DFT results

formula	space group	case	expt.	theory	remark	net spin moment [μB per atom]
SnVO4(100) surface	Cmmm	thickness t = 9.7 Å	-	vdW-DF-C09	-	0.17
VPt2Se6	C2/m	-	-	r2SCAN+rVV10	doubtful: the cell's symmetry or starting geometry may have kept it from a lower structure	0.18
Cu2AgCo(11-20) surface	P-6m2	thickness t = 6.5 Å	-	PBEsol	-	0.42
iron dichloride	R-3m	nanosheet, layer count 4	-	rev-vdW-DF2	-	1.33
hcp cobalt metal(0001) surface	P6_3/mmc	thickness t = 10.1 Å	-	LDA (VWN)	-	1.67
AuNi2Ir	Pmmm	-	-	PBE	doubtful	0.32
C1b PtMnSb(110) surface	-	thickness t = 4.4 Å	-	BLYP	-	1.35
Hg3Ru9BC2	P-3m1	-	-	RPBE	-	0.23
O1-cobalt(IV) oxide	-	-	-	LDA	doubtful: the pseudopotential, basis or grid may have caused an error	0.28
FeCrSb2(10-10) surface	P-3m1	thickness t = 6.8 Å	-	PBEsol	-	1.09
PdNi	-	(100) film, about 13 Å thick ({111} on the underlying cubic axes), with Pt for the outermost Pd	-	vdW-DF-C09	-	0.54
tetragonal strontium nickel tungstate(100) surface	-	thickness t = 8.4 Å	-	PBE	not the ground state	0.20
cobalt metastannate	R-3	-	-	PBE	-	0.60
CoFe4(110) surface	I4/m	thickness t = 4.5 Å	-	BLYP	-	2.62
CoFe2	-	film, in (010) orientation,, around 8 Å thick, {110} surface in the parent cubic setting	-	PBE	-	2.32
NiVSi(110) surface	F-43m	thickness t = 5.8 Å	-	PBE	-	0.12
vanadium(IV) oxide	-	film, in (100) orientation,, ~9 Å thick, outermost O replaced by Se	-	RPBE	-	0.36
Ni2Co2W3Fe	Cmm2	-	-	LDA	-	0.22
Mn3Sn	P63/mmc	-	-	r2SCAN	-	2.08
vanadium(IV) selenide	P-3m1	-	-	PBE+D3(BJ)	-	0.16
Au2Ti(001) surface	I4/mmm	thickness t = 4.2 Å	-	r2SCAN	-	0.53
Cu3Au-type Ni3Pt	-	-	saturation moment per atom 0.415 μB (Cu3Au type, 0 K, ordered state)	PBEsol	-	0.60
MoFe2B4	Immm	(001) surface, 18.7 Å film	-	PBEsol	-	0.28
Bi2LaFeO6	R3	-	-	WC	-	0.50